Calculated properties

Formula & Symmetry & System & Theory & Remark & Result \\
\hline
WMo$_2$ & Fmmm & (010) face, 6.7 Å slab & rev-vdW-DF2 & doubtful: it includes the strain energy of another functional's geometry & surface energy per unit area 3.32 J/m2 \\
titanium oxybromide & Pmmn & - & DFT-LDA & - & near-Fermi-level density of states (DOS, window half-width ≈ 0.2 eV) 0.536 states/eV per atom \\